DFT results

Y2CoAl4Ge2 (space group I4/mmm), (101) surface, 8.0 Å film
functional: LDA
remark: doubtful: it includes the strain energy of another functional's geometry
surface energy σ: 1.7 J/m²

PtPd₃Ni₄(100) (space group I4/mmm, tetragonal), 5.7 Å film
functional: r²SCAN
surface energy σ: 2.0 J/m²

Rh₂Sb(100) (space group Pnma, orthorhombic), 5.7 Å film
functional: HSE06
remark: doubtful: it includes the strain energy of another functional's geometry
surface energy σ: 1.2 J/m²

ordered Hf₀.₅Ti₀.₅Ni(112̄0) (space group R3̄m, rhombohedral), 6.2 Å film
functional: HSEsol
remark: doubtful: it includes the strain energy of another functional's geometry
surface energy σ: 2.3 J/m²

In3GaP2Sb2 (space group R3m), (11-20) surface, 10.8 Å film
functional: PBEsol
surface energy σ: 0.5 J/m²

ordered Cd₀.₂Hg₀.₄Zn₀.₄Se(112̄0) (space group R3m, rhombohedral), 8.4 Å film
functional: Stillinger-Weber (force field)
surface energy σ: 0.7 J/m²

Sc₃CoCu₂(010) (space group Cmmm, orthorhombic), 6.7 Å film
functional: HSE06
remark: doubtful: it includes the strain energy of another functional's geometry
surface energy σ: 1.3 J/m²

Ti₃Co₂Cu₃(101̄0) (space group P6̄2m, hexagonal), 11.2 Å film
functional: r²SCAN
surface energy σ: 2.7 J/m²

Sc₆AsS₅(010) (space group C2/m, monoclinic), 5.5 Å film
functional: SevenNet-0 (machine-learned potential)
surface energy σ: 0.9 J/m²

LiAuS₂(010) (space group C2/m, monoclinic), 12.4 Å film
functional: BEEF-vdW
surface energy σ: 0.8 J/m²

Zr₂RuGa₃(101̄0) (space group P6₃/mmc, hexagonal), 4.5 Å film
functional: HSE06
remark: doubtful: it includes the strain energy of another functional's geometry
surface energy σ: 1.7 J/m²

gadolinium niobate(010) (space group C2/c, monoclinic), 11.0 Å film
functional: r²SCAN
surface energy σ: 1.2 J/m²

RhAl₈(100) (space group I4/mmm, tetragonal), 8.4 Å film
functional: HSE06
remark: doubtful: it includes the strain energy of another functional's geometry
surface energy σ: 1.1 J/m²

MoIr2Al (space group P4/mmm), (110) surface, 6.0 Å film
functional: MS-PBEl
remark: doubtful: it includes the strain energy of another functional's geometry
surface energy σ: 3.0 J/m²

ordered K₀.₅Na₀.₅HgBr₃(112̄0) (space group R3̄, rhombohedral), 3.6 Å film
functional: HSE12+SOC
remark: doubtful: it includes the strain energy of another functional's geometry
surface energy σ: 0.0 J/m²

FeCoNi₃(110) (space group I4mm, tetragonal), 5.2 Å film
functional: PET-OMat-S (machine-learned potential)
surface energy σ: 2.5 J/m²